At the RPBE level, a single Fe adatom at a close-packed step of Nb(110) (remark: the adatom is metastable, as it's lower once it enters or rearranges the surface; the slab's magnetism may be an artefact) shows an energy at the step's foot relative to the terrace of -0.648 eV.
At the PBEsol (partly with r²SCAN force constants) + T-matrix level, Zn-site vanadium in rhombohedral GaInZnO₄ in R3m (ordered host, defect in charge state +3) (remark: not checked against measurements; the defect's scattering is probably a little low; a charged defect's resonance can depend on the cell's size; the real, disordered material conducts heat much less well) shows a lowest resonant phonon-scattering frequency (sharp or broad, from the scattering phase shifts) of 2.1 THz.
According to PBEsol ΔSCF on r²SCAN+rVV10 geometries, an N atom (in C6H19HfN3; bonded to 2 C and Hf, and to Hf of the surface) of reacted Hf(NMe2)4 (split into C6H19HfN3 (with H from the slab, on Hf and O) and C2H7N (with H from the slab, with no bond to the surface)) on hydroxylated m-HfO₂(1̄11) with 2.3 terminal OH, 2.3 bridging OH and 2.3 H₂O per nm² (surface coverage 0.76 nm⁻²) (remark: its lab check passed, but had no case like this; other products may be lower) has a core-level N 1s binding energy (from the vacuum level of the adsorbate-free surface, calibrated to one measured line) of 402.96 eV.
At the r2SCAN level, a freestanding (110) thin film (t = 1.13 nm) of cubic ZrN in Fm3̄m (number of atomic layers: 7, T: 300 K, transport axis: [11̄0]) (remark: not checked against measurements; magnetic here, unlike the bulk, perhaps spuriously) shows a ballistic conductance per width of 10.7 G₀/nm, a ballistic conductance per cross-sectional area of 0.733 ×10¹⁵ S/m², a ratio to the bulk's ballistic conductance per area of 0.650, a ratio to the bulk's conductivity (at the same constant relaxation time) of 0.394 and a share of the ballistic conductance in the majority spin channel of 54 %.
According to r²SCAN+rVV10, the band of the rock of NH2 bonded to Ga (mixed with the wag of NH2 bonded to Ga and Hf; twist of NH2 bonded to Ga and Hf; the higher in wavenumber of 2 such; one mode per cell) at the reacting site after the step N-H* + HfCl4 → N-HfCl3* + HCl on GaN(10-10), with one NH2 on each top Ga and one H on each top N (1.0 nm² cell) (remark: the product may have lower forms) has a share of the named motion in the band of 35 %.
At the r2SCAN level, diffusion of interstitial Ti in tetragonal Ta₄N₃ in I4/mmm (rock-salt (B1) derivative with ordered vacancies) shows a Bader charge of Ti (in the lowest state) of 0.83 e, a magnetic moment of Ti (in the lowest state) of 0 μB, a relaxation volume (in the lowest state) of 16.5 Å³, a shortest Ti-N distance (in the lowest state) of 2.19 Å and a shortest Ti-Ta distance (in the lowest state) of 2.31 Å.
According to HSE06 on r²SCAN geometries, an O atom (bonded to 1 Ga and 3 Zn at 1.92 to 2.18 Å) in amorphous Ga-Zn-O with Ga:Zn = 1:1 (defect-free, melt-quenched sample 4) (remark: such values missed their lab check; a learned potential made the glass) has a quadrupole coupling C_Q of ¹⁷O of -2.57 MHz.
At the r²SCAN+rVV10 on rev-vdW-DF2 geometries level, an ordered monolayer of the sulfonic acid C12H26O3S (R-SO3H → RSO3* + ½ H2, R = dodecyl) on Ni(111) (clean surface) (4.81 molecules/nm², 1 per cell) (remark: not checked against measurements; uncertain by about 0.2 μB) shows a change in the ferromagnetic slab's spin moment on coating of 0.1 μB per molecule.
At the DLPNO-CCSD(T)/CBS//B3LYP-D4 plus ωB97M-V/SMD solvation with no outer waters level, the 1:1 reaction of aqueous [WO₄]²⁻ with dissolved C₆H₆O₃ yielding [WO₃(C₆H₅O₃)(OH)]²⁻ (ligand, in any protonation state: maltolate) (remark: not checked against measurements, and ωB97M-V/SMD's mean absolute error on binding constants is 9.3 log units) shows a log10 of the equilibrium constant at 25 °C of -1.8.
At the LC-ωPBE-D3(BJ)/SMD//B3LYP-D4 level, W–O bond cleavage in WO₂(OH)-OWO₂OH (a cluster model of WO₃) by HF in aqueous solution (pathway with the entering group first bound to the metal, at 1 M etchant with 3 more explicit waters) (remark: this method missed its lab check; includes the metal's uptake of water; the metal may hold too few waters; forms with a further bridge, which can be much lower, were left out) shows a Gibbs energy of the reactant complex relative to the separated reactants (25 °C) of -21.4 kJ/mol, a Gibbs energy of the first intermediate relative to the separated reactants (with the bond whole and a new group other than water on the metal, 25 °C) of -63.0 kJ/mol, a Gibbs energy of the second transition state relative to the separated reactants (H transfer, 25 °C) of -11.2 kJ/mol, a Gibbs energy of the second intermediate relative to the separated reactants (with the bond whole and a new group other than water on the metal, 25 °C) of -41.2 kJ/mol and a Gibbs energy of the third transition state relative to the separated reactants (W-O breaks, 25 °C) of -15.3 kJ/mol.
According to HSE06 on r²SCAN geometries, anatase TiO₂ (I41/amd) doped with Cl on 3.12% of the O sites (1.8×10²¹ cm⁻³) (neutral dopant superlattice, lattice fixed at the undoped r2SCAN value, C_s site, without SOC) (remark: not checked against measurements) has a Fermi level above the conduction band edge (undoped host with as many electrons in jellium) of 0.540 eV.
According to RPBE//rev-vdW-DF2, the reaction CoCp2* → Co(Cp)* + (Cp)* on Co/Si-terminated CoSi(100) precovered with 5.1 CH3 per nm² (1.56 nm² cell) (remark: a lower path may have been missed; DFT didn't follow the whole path) has an energy of the transition state relative to the gas-phase reactant of 3.05 eV.
According to r²SCAN+rVV10, an N atom (in C6H18N3Sn; bonded to 2 C and Sn; one of 3 alike) of the adsorbed product of the step Si-H* + Sn(NMe2)4 → Si-Sn(NMe2)3* + HNMe2 on Si₀.₅Ge₀.₅(100)-2×1 with 1 ML of H (one on every dimer atom) (surface coverage 0.82 nm⁻²) (remark: one random arrangement of the alloy; the product may have lower forms) has a shortest bond length N-C of 1.44 Å, a longest bond length N-C of 1.45 Å, a bond length N-Sn of 2.05 Å and a height above the adsorbate-free surface's top heavy atom of 3.0 Å.
At the dielectric-dependent range-separated hybrid r²SCAN level, Fe on Pd's site in free-standing monolayer PdSe2 (pentagonal) shows a most stable charge with Fermi level in mid gap of 0.00 e, a highest stable charge of 1 e and a lowest stable charge of -1 e.
According to HSE06 on r²SCAN geometries, an O atom (neighbours Ga at 1.78 Å (which has 3 O), Ga at 1.92 Å (5 O), Ga at 1.94 Å (5 O); 3.02 Å from the defect) at an O vacancy with one H 2.1 Å away (charge 0; as H on metal; the missing O was bonded to 3 Ga; the metals nearest to the vacant site are Ga at 1.1 Å, Ga at 1.8 Å, Ga at 3.0 Å, Ga at 3.5 Å and Ga at 3.7 Å) in amorphous Ga2O3 (remark: not checked against measurements; a learned potential made the glass; this form is never the stable one in HSE06) has an isotropic ¹⁷O hyperfine coupling of -43.0 MHz, a principal ¹⁷O hyperfine value (smallest in size) of -29.6 MHz, a principal ¹⁷O hyperfine value (middle in size) of -29.7 MHz and a principal ¹⁷O hyperfine value (largest in size) of -69.6 MHz.
At the HISS level, Sb on Al's site in rhombohedral LaAlO3 in R-3c (net spin 0 μB at charge +2 and 1 μB at charge +1) (remark: one charge is never the lowest (negative U)) shows a mass-weighted displacement ΔQ between the charge states (+2/+1) of 1.62 amu^½ Å and a largest displacement of an atom between the charge states (+2/+1) of 0.12 Å.